Computed values

| crystal | space group | system | theory | BEEF-vdW ensemble uncertainty in the N adsorption energy [eV] | BEEF-vdW ensemble uncertainty in the O adsorption energy [eV] | BEEF-vdW ensemble uncertainty in the adsorption energy difference between N and O [eV] |
|---|---|---|---|---|---|---|
| Ni30OsSi9 | I4/m | (211) surface | the study of adsorption in BEEF-vdW (on RPBE's structures) | 0.15 | 0.14 | 0.17 |